With DFT (PBEsol), we obtain for Co [Fm-3m] a density of 9.416 g/cm³, a mean distance to the nearest neighbour of 2.450 Å, a lattice constant a of 3.464 Å and a mean distance from the Co site to its 12 nearest neighbours of 2.450 Å. In experiments on it, the density is 8.8 g/cm³ (fcc, 298 K) and a = 3.552 Å (fcc, 298 K, metastable phase).
Calculations on ZnLa2C2 [I4/mmm] with DFT (PBEsol) yield a volume of 19.0 Å³/atom.
With rVV10, we obtain for C5H6O2 [P21/c] (at p = 3 GPa) (remark: without LO-TO splitting) a highest zone-center phonon of 3164 cm-1.
With r2SCAN meta-GGA, we obtain for ZrHg2Sb [I-4m2] a volume of 22.4 Å³/atom.
With DFT (PBEsol), we obtain for SnGeO4 [P21/c] a calculated band gap of 1.03 eV.
Calculations on W5Ir [Cmmm] with SevenNet-l3i5 (machine-learned potential) yield a shear modulus (Hill average) of 85.29 GPa, a Young's modulus (Hill average) of 234.5 GPa, a Poisson's ratio (Hill average) of 0.375, a longitudinal speed of sound in a polycrystal of 4.717 km/s, a transverse speed of sound in a polycrystal of 2.110 km/s and an elastic Debye temperature of 280.9 K.
With optB88-vdW, we obtain for r-BN [R3m] a hole mass (harmonic mean over directions) of 0.944 m_e.
Calculations on VNb5Sn2 [P-4m2] ((100) in-plane biaxial strain of +1.6%) with HSE06 hybrid DFT yield a calculated band gap of 0.00 eV.
With HSE06 hybrid DFT, we obtain for K2ZrBr5Cl [I4mm] a formation energy of -1.85 eV/atom.
With mTASK, we obtain for Ga2O6BrCl [R3m] a hole mass (harmonic mean over directions) of 3.423 m_e.
With revTPSS, we obtain for Mo2RuCo5 [Amm2] (remark: doubtful: a missing or small moment may come from starting with too little spin, or none) a density of states within about 0.2 eV of the Fermi level of 0.918 states/eV per atom.
With DFT (PBEsol), we obtain for CoNi5Si3 [I-4m2] (remark: without LO-TO splitting) a highest zone-center phonon of 421 cm-1.
Calculations on wolframite-type ScTaO4 [P2/c] (+2.4% uniaxial strain along [010], other dimensions held) with GW (G0W0 from HSE06) yield a calculated band gap of 6.42 eV.
Calculations on Co2NiPtAl4 [Pmm2] with HSE06 hybrid DFT yield a magnetic moment of 0.27 μB/atom.
Calculations on Cu6MgGe [Amm2] with PET-OMat-S (machine-learned potential) yield a bulk modulus of 113 GPa.
Calculations on Mg2Hg2S3Se [Cmm2] with HSE06 hybrid DFT yield a formation energy of -0.87 eV/atom.